First-principles data

Q: What does rev-vdW-DF2 give for Sn2S2TeSe (space group Pmc21)?
A: The atomic volume is 26.4 Å^3/atom.

Task: estimate the DFT (r2SCAN) result for CaCu4SbAs (space group Cmmm).
Answer: E_form -0.33 eV atom⁻¹

Q: What does DFT (PBEsol) give for the (110) surface of MgY2Sc (space group P4/mmm) (9.9 Å film)?
A: The surface formation energy is 1.06 J m⁻².

Q: What does DFT (r2SCAN) give for substitutional carbon on the sulfur site in stannic sulfide (space group I41/amd) (1 in every 16 substituted)?
A: The lattice parameter a is 7.370 angstrom, the unit cell dimension c is 10.42 angstrom, the mean dopant-site bond length (CN = 3) is 2.233 angstrom and the atomic volume change ΔΩ/Ω0 is -0.448 %.

Task: estimate the hybrid DFT (HSE06) result for the (010) surface plane of MnCoGe (space group Pnma) (7.4 Å thick film).
Answer: total magnetic moment per atom 1.80 Bohr magnetons per atom

Task: estimate the DFT (r2SCAN) result for Ta3NbNi16Al4 (space group P-43m) (remark: doubtful: the cell and its end members may not have kept one structure).
Answer: ΔH_mix relative to NbNi4Al (F-43m) and TaNi4Al (F-43m) -0.202 meV atom⁻¹

Task: estimate the HSEsol result for substitutional phosphorus on the oxygen site in scheelite-type yttrium vanadate (1 in every 16 substituted) (remark: doubtful: the cell isn't fully relaxed).
Answer: calculated largest eigenvalue gap in the neighborhood of the Fermi level 1.451 eV, calculated HOMO-LUMO gap 1.451 eV, net μ_spin per cell 1 μ_B and maximum site-projected spin moment 0.366 μ_B
Experimentally, undoped YVO4 (I41/amd) has an optical gap of 4.0 eV (absorption edge, approximate).

Task: estimate the hybrid DFT (HSE06) result for ScPd2Sn (space group P63/mmc).
Answer: DOS near EF (about ±0.2 eV) 0.390 states/eV per atom

Q: What does optB86b-vdW give for the (100) surface plane of CaFeC (space group P4/nmm) (12.0 Å thick film)?
A: The DOS near EF (about ±0.2 eV) is 0.564 states/eV per atom.

Q: What does DFT (r2SCAN) give for the (100) surface plane of MgLaIrGe2 (space group I-4m2) (12.5 Å thick film)?
A: The DOS near EF (about ±0.2 eV) is 0.472 states/eV per atom.

Task: estimate the r2SCAN+SOC result for Ti4NbRu5 (space group P4/mmm) (remark: doubtful: it includes the strain energy of another functional's geometry).
Answer: E_form -0.73 eV atom⁻¹

Q: What does hybrid DFT (HSE06) give for the (10-10) surface plane of MoCo5 (space group P-62m) (11.3 Å thick film)?
A: The calculated band-gap energy is 0.00 eV.